Computed values

Within PBE, EuGe2-type calcium disilicide (11-20) (P-3m1) (7.7 Å thin film) is found to have an average DOS within approximately ±0.2 eV of the Fermi level of 0.358 states/eV per atom.

N substituting for O in BaWO4 (C2/c) (1 in 16) was studied in PBEsol (remark: doubtful: it relaxed to a cell whose proportions differ from the given one's by over 8%), where its computed widest DOS gap near the Fermi level EF equals 3.218 eV and its computed ε(lowest unoccupied) − ε(highest occupied) equals 0.330 eV.

The (111) surface of Cs2ZrI6 (Fm-3m) (20.0 Å film) was studied in LDA (remark: doubtful: it includes the strain energy of another functional's geometry), where its surface energy σ equals 0.10 J/m^2.

Within PBEsol, the point defect Hg_Al (3-fold site) in Al2NP (P3m1) (biaxially strained by -0.5% in the ordered crystal's own (0001) plane, 1 out of 18) is found to have a substitution energy E_sub of 1.88 eV.

Within PBEsol, the (100) surface of SrRu2As2 (I4/mmm) (8.3 Å film) is found to have an average DOS within approximately ±0.2 eV of the Fermi level of 0.778 states/eV per atom.

The point defect V_As^0 (site 3 of 5) in In5GaPAs5 (P3m1) (calculated in a cell of 36 atoms) was studied in LDA (remark: doubtful: the moment doesn't fit the electron count, so bands are partly filled on this k-mesh), where its total magnetic moment per cell equals 0.624 Bohr magnetons and its largest local spin magnetic moment μ_spin equals 0.118 Bohr magnetons.

The point defect V_Ga^0 in ordered Ga0.5Sc0.5N (P-4m2) (32-atom host supercell, chemical potentials taken from the elemental phases) was studied in r2SCAN, where its E_form equals 7.13 eV.

Within PBEsol, Se substituting for S (site 1 of 2) in InGaS3 (R32) (1 in 18) is found to have a lattice constant a of 6.389 Å, a c of 17.11 Å, a mean dopant–neighbour distance over the 4 closest atoms of 2.646 Å and a relative change in volume per atom of 0.874 %.